## Ru(0001), with a quarter layer of O in hcp hollows (2×2), reaction Ru(EtCp)2 → C14H17Ru* + H* (by C-H scission, with the H going to the surface's O; Ru(EtCp)2 = bis(ethylcyclopentadienyl)ruthenium) at a full inhibitor layer of aniline (bound by aniline → C6H6N* + ½ H2; 4.0 per nm²), less one molecule per cell,, 1.76 nm² cell
r2SCAN+rVV10 results
remark: not checked against measurements
reaction energy from the separated reactants to the adsorbed products: -0.06 eV

## bare Mo(110), dicarbonyl(cyclopentadienyl)cobalt adsorbed, 1.12 nm² cell, gas at 10 Pa
transition-state theory on rev-vdW-DF2//r2SCAN+rVV10 results
remark: this method missed its lab check on desorption; a structure isn't fully relaxed; the adsorbed molecule has a nearly broken bond
log10 of the equilibrium fractional coverage of the molecular (non-dissociated) precursor state at 250 °C, ignoring its reactions: 0.0

## bare Cu(100) slab, reaction Ru(EtCp)2 → C14H17Ru* + H* (by C-H scission; Ru(EtCp)2 = bis(ethylcyclopentadienyl)ruthenium) at a full inhibitor layer of (dimethylamino)trimethylsilane (bound by SiMe3(NMe2) → SiC5H14N* + ½ H2; 2.0 per nm²), less one molecule per cell,, surface cell area 1.01 nm²
optB88-vdW//r2SCAN+rVV10 results
remark: not checked against measurements
E$_{TS}$ − E(separated reactants): 0.10 eV
transition-state energy difference between the inhibited and uninhibited surfaces (inhibited − uninhibited, each at its best site): -0.03 eV
reaction energy from the separated reactants to the adsorbed products: -0.54 eV

## amorphous HfO2 with 6.7 OH per nm², reaction O-H* + CoCp2 → O-Co(C5H5)* + CpH (CoCp2 = bis(cyclopentadienyl)cobalt), 1.19 nm² cell, gas at 10 Pa
transition-state theory on optB88-vdW//r2SCAN+rVV10 results
remark: r2SCAN+rVV10 missed its lab check on sticking probabilities; a spin crossing wasn't calculated; its electronic state is in doubt; one patch of a glass that a learned potential made
log10 of the net rate per site in s⁻¹ at 150 °C, ignoring competing reactions: -5.0
log10 of the net rate per site in s⁻¹ at 250 °C, ignoring competing reactions: -4.0
log10 of the net rate per site in s⁻¹ at 350 °C, ignoring competing reactions: -3.4
log10 of the net rate per site in s⁻¹ at 450 °C, ignoring competing reactions: -3.0

## bare W(110) slab, HfCl4 adsorbed on a full inhibitor layer of aniline (bound by aniline → C6H6N* + ½ H2; 2.7 per nm²), surface cell area 1.48 nm²
transition-state theory on rev-vdW-DF2//r2SCAN+rVV10 results
remark: not checked against measurements; with estimated vibrations
base-10 logarithm of the rate constant for desorption of the intact molecule in s⁻¹ at 150 °C: 12.2

## α-cristobalite SiO$_2$(101) surface with 4.9 OCH$_3$ groups per nm², reaction MoOCl4 → MoOCl4* (with its Mo=O added across a bond of the surface's Si, which opens), supercell area 1.63 nm², p$_{gas}$ = 10 Pa
transition-state theory on r2SCAN+rVV10 results
remark: this method missed its lab check on sticking probabilities; with estimated vibrations
log10 of the prefactor of the reaction from the adsorbed state in s⁻¹ at 250 °C: 11.8
decadic logarithm of the rate coefficient in s⁻¹ for reaction out of the adsorbed state at 250 °C: -17.1

## clean TiN(100), reaction RuCpEt(CO)2 → Ru(C5H5)Et(CO)* + CO* (RuCpEt(CO)2 = dicarbonyl(cyclopentadienyl)(ethyl)ruthenium), surface cell area 1.16 nm²
r2SCAN+rVV10 results
remark: this method missed its lab check on barriers
activation energy E$_a$ referenced to the adsorbed state: 1.14 eV
E$_{TS}$ − E(separated reactants): -0.62 eV